Computed values

* Ba3MnO9Sb2 (space group P-3m1), Sb-site Bi (Bi_Sb), 1 of 4 replaced: r2SCAN density of states N(E) averaged over approximately E_F ± 0.4 eV 0.069 states/eV per atom, DOS spin polarization near E_F 81.37 %, total spin moment per cell 7.946 μB, max. atomic spin moment m_s 4.372 μB
* C2Ge13Sn (space group Cm), Ge-site As (As_Ge) (site 1 of 13), 1 of 39 replaced: r2SCAN density of states N(E) averaged over approximately E_F ± 0.4 eV 0.172 states/eV per atom
* tetragonal Mo5Si3 (space group I4/mcm), Si-site Sb (Sb_Si) (next to 8 Mo and 2 Si), 1 of 18 replaced: r2SCAN density of states N(E) averaged over approximately E_F ± 0.4 eV 0.628 states/eV per atom
* Cu3Ir (space group P6_3/mmc): r2SCAN+SOC density of states N(E) averaged over approximately E_F ± 0.4 eV 0.834 states/eV per atom